DFT results

Compound	Symmetry	Case	Theory	Result
ordered HgS<sub>0.5</sub>Te<sub>0.5</sub>	P-4m2	with the lattice vectors of Cd<sub>2</sub>STe	DFT (PBEsol)	softest optical mode frequency at q = 0 (negative if unstable) 13.72 cm-1
ε-dititanium nitride	P4<sub>2</sub>/mnm	biaxially strained by -2.4% in the (001) plane	optB88-vdW	density of states N(E) averaged over approximately E<sub>F</sub> ± 0.2 eV 0.510 states/eV per atom
CaZnO2	R-3m	R-3m order with 25% unlike pairs	r2SCAN+D3(BJ)-ATM	cell volume per atom 11 Å^3/atom
Ni<sub>6</sub>InAs (nickel indium arsenide)	P4/mmm	-	MACE-MPA-0 (machine-learned potential)	bulk modulus B<sub>0</sub> 174 GPa